Simulation summary

Crystal & System & Method & Remark & Nuclear quadrupole coupling constant C_Q of ¹⁷O [MHz] \\
\hline
low-density a-InGaZnO$_4$ model with ρ = 4.75 g·cm⁻³ & O atom (bonded to 2 In and 2 Zn at 2.02 to 2.20 Å), quenched, defect-free, sample ID 7 & LAK on r2SCAN geometries & such values missed their lab check; a learned potential made the glass & 1.88 \\